We ran RPBE//r²SCAN+rVV10 on the etch step (*O)3Si(OH) + HF(g) + HF(g) → (*O)2SiF(OH) + *OH + HF(g) (HF breaking the Si-O back bond, with a second HF as the proton's relay) on amorphous SiO2 surface bearing 1.4 free OH groups per square nanometer (at the Si that starts bonded to O at 1.62, O at 1.63, O at 1.65 and O at 1.66 Å, whose 1.66 Å bond breaks, 1.45 nm² cell) (remark: r2SCAN+rVV10 missed its lab check on barriers; a higher saddle may lie on the way; one patch of a glass that a learned potential made; one site of one small amorphous model; the surface is metastable, as it has a lower form) and found that its ΔETS vs. isolated reactants is 0.25 eV and its reverse barrier from the adsorbed products is 1.85 eV.